r2SCAN meta-GGA run on ScNbMn4 (No. 160) finished: mean Bader charge (Sc) = 1.47 e, mean Bader charge (Nb) = 0.37 e, mean Bader charge (Mn) = -0.46 e
r2SCAN+rVV10 run on Y8Te4Se3S (No. 166) finished: mean Bader charge (Y) = 1.64 e, mean Bader charge (Te) = -1.46 e, mean Bader charge (Se) = -1.75 e, mean Bader charge (S) = -2.02 e